The reaction W-O + HCl → W-Cl + H-O of one molecule with one W-O bond in WO3 in non-crystalline form (at one 1.7 Å bond picked for a low transition state, with the attacked W bonded to 5 O, and the leaving O to 1 W) was studied in transition-state theory on r2SCAN+rVV10 (remark: not checked against measurements; a learned potential made the glass; other bonds change too; its cells are open ones, with large voids; may be several orders of magnitude too high; the search is unsure in glasses with a metal; rough, as the saddle's unstable mode wasn't resolved; the attacked bond doesn't fully break; no tunnelling or back reaction), where its log10(k/s⁻¹) at 25 °C, with the molecule already next to the bond equals 9.1 and its log10 of the reaction rate per bond in s⁻¹ at 25 °C, in equilibrium with the gas at 1 bar equals 8.5.

O migration toward the interior of TiSi at its Si/Ti-terminated (210) facet (axes b < c < a, the most weakly bound atom of an adsorbed layer of 5.1 O atoms/nm² (5 per cell), with the others left on the surface, from its most stable site on the surface to that up to 2.15 Å deep) was studied in RPBE + harmonic transition-state theory on rescaled rev-vdW-DF2 geometries and vibrations (remark: not checked against measurements; the saddle leads to a state with a displaced host atom), where its base-10 logarithm of the rate constant in s⁻¹ at 200 °C equals -7.5, its base-10 logarithm of the rate constant in s⁻¹ at 300 °C equals -3.9 and its base-10 logarithm of the rate constant in s⁻¹ at 400 °C equals -1.4.

O diffusing outward at the Pd(111) surface (the most weakly bound atom of an adsorbed layer of 10.1 O atoms/nm² (6 per cell), with the others left on the surface, from its most stable site up to 2.15 Å deep to that on the surface) was studied in RPBE + harmonic transition-state theory on rescaled rev-vdW-DF2 geometries and vibrations (remark: not checked against measurements; a host atom moved far off its site; metastable, as a structure with a displaced host atom lies lower; the highest saddle may be that of a move along the surface; rough, as the saddle is mainly a motion of other atoms; the saddle leads to a state with another adatom moved), where its base-10 logarithm of the rate constant in s⁻¹ at 200 °C equals 6.7, its base-10 logarithm of the rate constant in s⁻¹ at 300 °C equals 7.9 and its base-10 logarithm of the rate constant in s⁻¹ at 400 °C equals 8.7.

O diffusion toward the bulk at the Pt(111) surface (the most weakly bound atom of an adsorbed layer of 10.6 O atoms/nm² (5 per cell), with the others left on the surface, from its most stable site on the surface to that up to 2.15 Å deep) was studied in r2SCAN+rVV10 + harmonic transition-state theory on rescaled rev-vdW-DF2 geometries and vibrations (remark: not checked against measurements; the layer reconstructs the surface, and other reconstructions may be lower), where its base-10 logarithm of the rate constant in s⁻¹ at 200 °C equals -6.7, its base-10 logarithm of the rate constant in s⁻¹ at 300 °C equals -3.3 and its base-10 logarithm of the rate constant in s⁻¹ at 400 °C equals -0.8.

Within r2SCAN+rVV10 + harmonic transition-state theory on rescaled rev-vdW-DF2 geometries and vibrations, S out-diffusion at Si-terminated IrSi(011) (axes b < a < c, 1.3 S atoms/nm², from its most stable site 2.15 to 4.3 Å deep to that up to 2.15 Å deep) (remark: not checked against measurements; a whole plane shifted sideways, so it may depend on the slab's size) is found to have a base-10 logarithm of the rate constant in s⁻¹ at 200 °C of -3.4, a base-10 logarithm of the rate constant in s⁻¹ at 300 °C of -0.5 and a base-10 logarithm of the rate constant in s⁻¹ at 400 °C of 1.6.

Within transition-state theory on r2SCAN+rVV10, the reaction Si-O + HF → Si-F + H-O of one molecule with one Si-O bond in La2Si2O7 in non-crystalline form (at one 1.64 Å bond picked for a low product, with the attacked Si bonded to 4 O, and the leaving O to 1 Si and 2 La at angles of 96° and 108° to the bond) (remark: not checked against measurements; a learned potential made the glass; other bonds change too; the search is unsure in glasses with a metal; the highest of 2 saddles; includes the molecule's move from another atom, where it may react more easily; rough, as the saddle's unstable mode wasn't resolved; a higher saddle may lie on the way; no tunnelling or back reaction) is found to have a log10(k/s⁻¹) at 400 °C, with the molecule already next to the bond of 3.8 and a log10(k/s⁻¹) at 900 °C, with the molecule already next to the bond of 7.4.

Within transition-state theory on r2SCAN+rVV10, the reaction Hf-N + H2 → Hf-H + H-N of one molecule with one Hf-N bond in Hf2Si2O5N2 in non-crystalline form (at one 2.46 Å bond picked as typical, with the attacked Hf bonded to 5 O and 3 N, and the leaving N to 1 Si and 3 Hf at angles of 94°, 94° and 127° to the bond) (remark: not checked against measurements; a learned potential made the glass; may be several orders of magnitude too high; the search is unsure in glasses with a metal; rough, as the saddle's unstable mode wasn't resolved; a higher saddle may lie on the way; no tunnelling or back reaction) is found to have a log10(k/s⁻¹) at 25 °C, with the molecule already next to the bond of -5.5 and a log10 of the reaction rate per bond in s⁻¹ at 25 °C, in equilibrium with the gas at 1 bar of -30.6.

Within BEEF-vdW + harmonic transition-state theory on rescaled rev-vdW-DF2 geometries and vibrations, O diffusion toward the bulk at the Ru(10-11) surface (the most weakly bound atom of an adsorbed layer of 10.6 O atoms/nm² (7 per cell), with the others left on the surface, from its most stable site on the surface to that up to 2.15 Å deep) (remark: not checked against measurements) is found to have a base-10 logarithm of the rate constant in s⁻¹ at 200 °C of -12.9, a base-10 logarithm of the rate constant in s⁻¹ at 300 °C of -8.5 and a base-10 logarithm of the rate constant in s⁻¹ at 400 °C of -5.3.

Within rev-vdW-DF2 + harmonic transition-state theory, inward diffusion of nitrogen at the Si-terminated (021) surface of C49 TiSi2 (axes a < c < b, 1.2 N atoms/nm², from its most stable site on the surface to that up to 2.37 Å deep) (remark: not checked against measurements; the real surface would probably be partly covered by its own adatoms) is found to have a base-10 logarithm of the rate constant in s⁻¹ at 200 °C of -13.5, a base-10 logarithm of the rate constant in s⁻¹ at 300 °C of -8.9 and a base-10 logarithm of the rate constant in s⁻¹ at 400 °C of -5.7.

outward hopping of H atoms at the Ti5Si3(0001) surface with Si/Ti termination (the most weakly bound atom of an adsorbed layer of 10.4 H atoms/nm² (5 per cell), with the others left on the surface, from its most stable site 2.15 to 4.3 Å deep to that up to 2.15 Å deep, no tunneling) was studied in r2SCAN+rVV10 + harmonic transition-state theory on rescaled rev-vdW-DF2 geometries and vibrations (remark: not checked against measurements; the slab may have a lower magnetic state), where its base-10 logarithm of the rate constant in s⁻¹ at 200 °C equals 8.0, its base-10 logarithm of the rate constant in s⁻¹ at 300 °C equals 8.9 and its base-10 logarithm of the rate constant in s⁻¹ at 400 °C equals 9.5.

outward migration of N at the FM Ni(111) surface (2.1 N atoms/nm², from its most stable site up to 2.15 Å deep to that on the surface) was studied in BEEF-vdW + harmonic transition-state theory on rescaled rev-vdW-DF2 geometries and vibrations (remark: the same calculation in rev-vdW-DF2 missed its lab check), where its base-10 logarithm of the rate constant in s⁻¹ at 200 °C equals 8.2, its base-10 logarithm of the rate constant in s⁻¹ at 300 °C equals 9.1 and its base-10 logarithm of the rate constant in s⁻¹ at 400 °C equals 9.7.

Within BEEF-vdW + harmonic transition-state theory on rescaled rev-vdW-DF2 geometries and vibrations, near-surface H diffusion into the Si-terminated ZrSi2(021) slab (axes c < a < b, the most weakly bound atom of an adsorbed layer of 9.8 H atoms/nm² (6 per cell), with the others left on the surface, from its most stable site on the surface to that up to 2.58 Å deep, no tunneling) (remark: not checked against measurements) is found to have a base-10 logarithm of the rate constant in s⁻¹ at 200 °C of 0.0, a base-10 logarithm of the rate constant in s⁻¹ at 300 °C of 2.3 and a base-10 logarithm of the rate constant in s⁻¹ at 400 °C of 3.9.

O migration toward the interior of IrAl at its Al/Ir-terminated (110) facet (the most weakly bound atom of an adsorbed layer of 5.9 O atoms/nm² (3 per cell), with the others left on the surface, from its most stable site on the surface to that up to 2.15 Å deep) was studied in BEEF-vdW + harmonic transition-state theory on rescaled rev-vdW-DF2 geometries and vibrations (remark: not checked against measurements; rough, as the saddle is mainly a motion of other atoms; the saddle leads to a state with another adatom moved), where its base-10 logarithm of the rate constant in s⁻¹ at 200 °C equals -15.6, its base-10 logarithm of the rate constant in s⁻¹ at 300 °C equals -10.6 and its base-10 logarithm of the rate constant in s⁻¹ at 400 °C equals -7.1.

Within rev-vdW-DF2 + harmonic transition-state theory, near-surface Cl diffusion into the Al-terminated Al3Ti(110) slab (1.4 Cl atoms/nm², from its most stable site on the surface to that 2.15 to 5 Å deep) (remark: not checked against measurements; the saddle leads to a state with a displaced host atom) is found to have a base-10 logarithm of the rate constant in s⁻¹ at 200 °C of -45.8, a base-10 logarithm of the rate constant in s⁻¹ at 300 °C of -35.8 and a base-10 logarithm of the rate constant in s⁻¹ at 400 °C of -28.7.

outward hopping of B atoms at the RuAl(110) surface with Al/Ru termination (1.3 B atoms/nm², from its most stable site up to 2.15 Å deep to that on the surface) was studied in RPBE + harmonic transition-state theory on rescaled rev-vdW-DF2 geometries and vibrations (remark: not checked against measurements), where its base-10 logarithm of the rate constant in s⁻¹ at 200 °C equals 9.9, its base-10 logarithm of the rate constant in s⁻¹ at 300 °C equals 10.5 and its base-10 logarithm of the rate constant in s⁻¹ at 400 °C equals 10.9.

Within transition-state theory on r2SCAN+rVV10, the reaction Mg-O + NH3 → Mg-NH2 + H-O of one molecule with one Mg-O bond in CaMgSi2O6 in non-crystalline form (at one 2.01 Å bond picked for a low transition state, with the attacked Mg bonded to 4 O, and the leaving O to 1 Si, 2 Mg and 1 Ca at angles of 87°, 113° and 126° to the bond) (remark: not checked against measurements; a learned potential made the glass; other bonds change too; the search is unsure in glasses with a metal; rough, as the saddle's unstable mode wasn't resolved; no tunnelling or back reaction) is found to have a log10(k/s⁻¹) at 400 °C, with the molecule already next to the bond of 2.6, a log10 of the reaction rate per bond in s⁻¹ at 400 °C, in equilibrium with the gas at 1 bar of -2.2, a log10(k/s⁻¹) at 900 °C, with the molecule already next to the bond of 6.9 and a log10 of the reaction rate per bond in s⁻¹ at 900 °C, in equilibrium with the gas at 1 bar of 0.9.

inward C diffusion at stepped Rh(211) (1.4 C atoms/nm², from its most stable site up to 2.15 Å deep to that 2.15 to 4.3 Å deep) was studied in r2SCAN+rVV10 + harmonic transition-state theory on rescaled rev-vdW-DF2 geometries and vibrations (remark: the same calculation in rev-vdW-DF2 missed its lab check; the slab may have a lower magnetic state), where its base-10 logarithm of the rate constant in s⁻¹ at 200 °C equals -9.5, its base-10 logarithm of the rate constant in s⁻¹ at 300 °C equals -5.6 and its base-10 logarithm of the rate constant in s⁻¹ at 400 °C equals -2.8.

Within BEEF-vdW + harmonic transition-state theory on rescaled rev-vdW-DF2 geometries and vibrations, N migration toward the interior of CoSi at its Co/Si-terminated (100) facet (1.3 N atoms/nm², from its most stable site up to 2.15 Å deep to that 2.15 to 4.3 Å deep) (remark: not checked against measurements; a lower route may have been missed) is found to have a base-10 logarithm of the rate constant in s⁻¹ at 200 °C of -4.5, a base-10 logarithm of the rate constant in s⁻¹ at 300 °C of -1.4 and a base-10 logarithm of the rate constant in s⁻¹ at 400 °C of 0.8.

The reaction Y-O + NH3 → Y-NH2 + H-O of one molecule with one Y-O bond in amorphous Y2Si2O7 (at one 2.26 Å bond picked for a low transition state and for a low product, with the attacked Y bonded to 8 O, and the leaving O to 1 Si and 2 Y at angles of 98° and 141° to the bond) was studied in transition-state theory on r2SCAN+rVV10 (remark: not checked against measurements; a learned potential made the glass; other bonds change too; may be several orders of magnitude too high; the search is unsure in glasses with a metal; the attacked bond doesn't fully break; no tunnelling or back reaction), where its log10(k/s⁻¹) at 25 °C, with the molecule already next to the bond equals 1.6 and its log10 of the reaction rate per bond in s⁻¹ at 25 °C, in equilibrium with the gas at 1 bar equals 1.6.